{"compound": "Mo1 S2 Te2 W1", "space_group": "P-6m2", "system": "+1.8% [11-20]/[1-100] shear strain", "method": "rev-vdW-DF2", "mean nearest-neighbour distance [angstrom]": 2.576, "minimum distance from S to its nearest neighbors [angstrom]": 2.443, "maximum distance from S to its first-shell neighbors [angstrom]": 2.460}
{"compound": "γ-Nb4N3", "space_group": "I4/mmm", "system": "ε_biax = -3.6% in the (001) plane, all other strains zero", "method": "DFT-PBEsol", "mean nearest-neighbour distance [angstrom]": 2.098, "minimum distance from N to its nearest neighbors [angstrom]": 2.098, "maximum distance from N to its first-shell neighbors [angstrom]": 2.162}
{"compound": "B2 Ga3 N5", "space_group": "I-4m2", "system": "+1.5% [001]/[110] shear strain", "method": "DFT-r2SCAN", "mean nearest-neighbour distance [angstrom]": 1.752, "minimum distance from N to its nearest neighbors [angstrom]": 1.656, "maximum distance from N to its first-shell neighbors [angstrom]": 1.898}
{"compound": "Mo2 Ta1", "space_group": "Fmmm", "system": "in the WMo2 lattice", "method": "DFT-PBE", "mean nearest-neighbour distance [angstrom]": 2.708, "mean distance between the tantalum site and the 8 closest atoms [angstrom]": 2.760}
{"compound": "cubic SrTiO3", "space_group": "Pm-3m", "system": "+1.5% [001] uniaxial strain, lateral dimensions fixed", "method": "DFT-PBE", "mean nearest-neighbour distance [angstrom]": 2.140, "minimum distance from Sr to its nearest neighbors [angstrom]": 2.787, "maximum distance from Sr to its first-shell neighbors [angstrom]": 2.808}
{"compound": "Bi1 O3 Ru1", "space_group": "R3c", "system": "ε_biax = +3% in the (0001) plane, all other strains zero", "method": "DFT-PBEsol", "mean nearest-neighbour distance [angstrom]": 2.146, "minimum distance from Bi to its nearest neighbors [angstrom]": 2.429, "maximum distance from Bi to its first-shell neighbors [angstrom]": 2.442}
{"compound": "Ga1 Ge2 Sb1 Te5", "space_group": "P3m1", "system": "ε_biax = +1% in the (0001) plane, all other strains zero", "method": "rev-vdW-DF2", "mean nearest-neighbour distance [angstrom]": 2.941, "minimum distance from Ga to its nearest neighbors [angstrom]": 2.799, "maximum distance from Ga to its first-shell neighbors [angstrom]": 3.119}
{"compound": "GeSnO4", "space_group": "P-4m2", "system": "on the lattice of ZrSnO4", "method": "DFT-PBE", "mean nearest-neighbour distance [angstrom]": 2.012, "mean distance between the germanium site and the 4 closest atoms [angstrom]": 1.987}
{"compound": "Cu1 F4 In1", "space_group": "Cmmm", "system": "+5.4% [010]/[100] shear strain", "method": "DFT-PBE", "mean nearest-neighbour distance [angstrom]": 2.145, "minimum distance from Cu to its nearest neighbors [angstrom]": 2.155, "maximum distance from Cu to its first-shell neighbors [angstrom]": 2.398}
{"compound": "ordered Ge0.4Si0.6C", "space_group": "P3m1", "system": "ε_biax = +3% in the (0001) plane, all other strains zero", "method": "DFT-PBE", "mean nearest-neighbour distance [angstrom]": 1.944, "minimum distance from Ge to its nearest neighbors [angstrom]": 1.995, "maximum distance from Ge to its first-shell neighbors [angstrom]": 2.024}
{"compound": "Mo1 N2 Ti1", "space_group": "P-6", "system": "ε_biax = +4.5% in the (0001) plane, all other strains zero", "method": "DFT-PBEsol", "mean nearest-neighbour distance [angstrom]": 2.062, "minimum distance from N to its nearest neighbors [angstrom]": 2.017, "maximum distance from N to its first-shell neighbors [angstrom]": 2.159}
{"compound": "S2 Se1 Te1 Zr2", "system": "free-standing 2D crystal, in the Mo2S2SeTe lattice", "method": "DFT-PBE", "mean nearest-neighbour distance [angstrom]": 2.590, "out-of-plane distance between the outermost atoms [angstrom]": 3.887, "mean distance between the zirconium site and the 6 closest atoms [angstrom]": 2.666}
{"compound": "ordered TiSi0.75Ge0.25", "space_group": "Cmmm", "system": "+3.6% [010]/[001] shear strain", "method": "DFT (LDA)", "mean nearest-neighbour distance [angstrom]": 2.587, "minimum distance from Si to its nearest neighbors [angstrom]": 2.563, "maximum distance from Si to its first-shell neighbors [angstrom]": 2.872}
{"compound": "Cl2 N2 Sb1 V1", "system": "free-standing 2D crystal, biaxially strained in plane by +0.8%", "method": "DFT-PBEsol", "mean nearest-neighbour distance [angstrom]": 2.234, "out-of-plane distance between the outermost atoms [angstrom]": 6.141, "minimum distance from Cl to its nearest neighbors [angstrom]": 2.597, "maximum distance from Cl to its first-shell neighbors [angstrom]": 2.840}
{"compound": "Na2 Nb1 O6 Ta1", "space_group": "P4/mmm", "system": "+3.6% [110] uniaxial strain, lateral dimensions fixed", "method": "DFT (LDA)", "mean nearest-neighbour distance [angstrom]": 2.133, "minimum distance from O to its nearest neighbors [angstrom]": 1.956, "maximum distance from O to its first-shell neighbors [angstrom]": 1.993}
{"compound": "Mo3 S7 Se1 V1", "space_group": "Cm", "system": "+2.25% [001]/[010] shear strain", "method": "PBE+D3(BJ)", "mean nearest-neighbour distance [angstrom]": 2.377, "minimum distance from Mo to its nearest neighbors [angstrom]": 2.381, "maximum distance from Mo to its first-shell neighbors [angstrom]": 2.515}